First-principles data

| formula | case | expt. | theory | remark | result |
|---|---|---|---|---|---|
| CsCl-type YIn | - | a = 3.806 Å (CsCl type, 298 K) | PBEsol | - | lattice parameter a 3.706 angstrom |
| rutile TiO2 with 2 La for Ti and 1 W for Ti in 8 formula units | lowest arrangement found, stress-free, space group P1, the ideal rutile cell's axes a ≤ b | - | LDA | not checked against measurements; the rutile cell is partly reconstructed | lattice parameter a 4.937 angstrom; b lattice parameter 4.956 angstrom; lattice constant c 3.230 angstrom; volume per f.u. 38.25 Å3; largest deviation of α, β or γ from 90° 10.5 deg |
| polar orthorhombic (Pca21) ZrO2 with Ca on 3.12% of the cation sites and compensating vacancies on 1.56% of the O sites | (111) film at -1% biaxial strain, one quasi-random Zr31CaO63 cell | - | r²SCAN | not checked against measurements | lattice parameter a 5.265 angstrom; unit-cell parameter b 5.061 angstrom; c 5.101 angstrom |
| rutile-structured TiO₂ | (110) film strained 25% of the way to the lattice of SnO2, space group Imma, the ideal rutile cell's axes a ≤ b | - | r²SCAN+rVV10 | not checked against measurements; its symmetry isn't settled | lattice parameter a 4.584 angstrom; b lattice parameter 4.584 angstrom; lattice constant c 3.013 angstrom; volume per f.u. 31.65 Å3; largest deviation of α, β or γ from 90° 1.0 deg |
| wurtzite AlN with Mg on 8.33% of the cation sites and Ti on 8.33% of the cation sites | (0001) film at -2% biaxial strain, one quasi-random Al40Mg4Ti4N48 cell | - | r²SCAN | not checked against measurements | lattice parameter a 3.088 angstrom; c 5.055 angstrom |
| B2 HfOs | - | a = 3.239 Å (CsCl type) | r²SCAN | - | lattice parameter a 3.244 angstrom |
| polar orthorhombic (Pca21) Hf0.75Zr0.25O2 with Sr on 6.25% of the cation sites and compensating vacancies on 3.12% of the O sites | stress-free, one quasi-random Hf23Zr7Sr2O62 cell | - | r²SCAN+rVV10 | not checked against measurements | lattice parameter a 5.266 angstrom; unit-cell parameter b 5.031 angstrom; c 5.102 angstrom |
| wurtzite AlN with Ca on 8.33% of the cation sites and Zr on 8.33% of the cation sites | stress-free, one quasi-random Al40Ca4Zr4N48 cell | - | PBEsol | not checked against measurements | lattice parameter a 3.213 angstrom; c 5.047 angstrom |
| wurtzite GaN co-doped with Zn (16.7% of cation sites) and Ti (16.7% of cation sites) | zero stress, one Ga₃₂Zn₈Ti₈N₄₈ special quasirandom structure (SQS) | - | r²SCAN+rVV10 | not checked against measurements | lattice parameter a 3.209 angstrom; c 5.182 angstrom |
| magnesium-doped wurtzite ZnO (16.7% of cation sites) | (0001) film, equibiaxial strain -3%, one SQS realization, cell contents Zn₄₀Mg₈O₄₈ | - | LDA | not checked against measurements | lattice parameter a 3.099 angstrom; c 5.294 angstrom |
| layered hexagonal (held flat) GaN with Yb on 33.3% of the cation sites | stress-free, one quasi-random Ga32Yb16N48 cell | - | r²SCAN | not checked against measurements | lattice parameter a 3.519 angstrom; c 4.746 angstrom |
| GaN in the zinc blende structure with calcium occupying 12.5% of the cation sites and compensating vacancies at 4.17% of the nitrogen sites | zero stress, one Ga₄₂Ca₆N₄₆ special quasirandom structure (SQS) | - | LDA | not checked against measurements | lattice parameter a 4.538 angstrom |